First-principles data

- monoclinic Y2CrO6 [#15]: r²SCAN phonon free energy at 50 K 69 meV/atom, phonon free energy at 100 K 67 meV/atom, phonon free energy at 200 K 57 meV/atom, phonon free energy at 298 K 40 meV/atom, phonon free energy at 600 K -49 meV/atom, phonon free energy at 1000 K -223 meV/atom
- K2ScSi4O10F [I4/m]: r²SCAN phonon free energy at 50 K 85 meV/atom, phonon free energy at 100 K 84 meV/atom, phonon free energy at 200 K 75 meV/atom, phonon free energy at 298 K 59 meV/atom, phonon free energy at 600 K -21 meV/atom, phonon free energy at 1000 K -179 meV/atom
- monoclinic Mn2PdO6 [#12]: r²SCAN+U+rVV10 phonon free energy at 50 K 81 meV/atom, phonon free energy at 100 K 80 meV/atom, phonon free energy at 200 K 75 meV/atom, phonon free energy at 298 K 64 meV/atom, phonon free energy at 600 K -4 meV/atom, phonon free energy at 1000 K -146 meV/atom
- orthorhombic Sr2TbCu2GaO7 [#46]: r²SCAN phonon free energy at 50 K 55 meV/atom, phonon free energy at 100 K 52 meV/atom, phonon free energy at 200 K 41 meV/atom, phonon free energy at 298 K 20 meV/atom, phonon free energy at 600 K -80 meV/atom, phonon free energy at 1000 K -270 meV/atom
- monoclinic AgScSeS [#8]: r²SCAN phonon free energy at 50 K 28 meV/atom, phonon free energy at 100 K 23 meV/atom, phonon free energy at 200 K 0.0 meV/atom, phonon free energy at 298 K -34 meV/atom, phonon free energy at 600 K -180 meV/atom, phonon free energy at 1000 K -433 meV/atom
- monoclinic Ca2NiPtO6 [#14]: r²SCAN+U phonon free energy at 50 K 59 meV/atom, phonon free energy at 100 K 58 meV/atom, phonon free energy at 200 K 49 meV/atom, phonon free energy at 298 K 31 meV/atom, phonon free energy at 600 K -60 meV/atom, phonon free energy at 1000 K -236 meV/atom
- Ta4NiP [P4/mcc]: r²SCAN phonon free energy at 50 K 34 meV/atom, phonon free energy at 100 K 31 meV/atom, phonon free energy at 200 K 13 meV/atom, phonon free energy at 298 K -15 meV/atom, phonon free energy at 600 K -143 meV/atom, phonon free energy at 1000 K -373 meV/atom
- CrB-type HfAl: r²SCAN phonon free energy at 50 K 37 meV/atom, phonon free energy at 100 K 33 meV/atom, phonon free energy at 200 K 16 meV/atom, phonon free energy at 298 K -11 meV/atom, phonon free energy at 600 K -136 meV/atom, phonon free energy at 1000 K -361 meV/atom